Computed values

PBEsol+U+SOC gives calcium manganese chloride (CaMnCl₆) (R3̄, #148) a magnetic moment per atom of 0.38 Bohr magnetons per atom.

r²SCAN gives the Sr-Fe-Ga compound SrFe₂Ga₅ (Immm, #71) a magnetic moment per atom of 0.56 Bohr magnetons per atom.

r²SCAN gives the Nb-Co-Ti compound NbCo₆Ti₅ (Cmmm, #65) a magnetic moment per atom of 0.54 Bohr magnetons per atom.

LDA+U+SOC predicts that sodium plutonium chloride (Na₂PuCl₆) (C2/m, #12) has a magnetic moment per atom of 0.40 Bohr magnetons per atom.